Simulation summary

tetragonal ZnV₂O₄ [I4₁/a, No. 88] was studied in r²SCAN+U, where its formation energy equals -2.34 eV/atom.
tetragonal Cu₂AlBSe₄ [I-4, No. 82] was studied in r2SCAN meta-GGA, where its V/N equals 19.2 Å³ per atom.
tetragonal Tl₂TeI₂Cl₄ [I4/m, No. 87] was studied in r2SCAN meta-GGA, where its V/N equals 33.8 Å³ per atom.
orthorhombic Ho₂ThAsSe₂ [Immm, No. 71] was studied in r2SCAN meta-GGA, where its formation energy equals -1.86 eV/atom.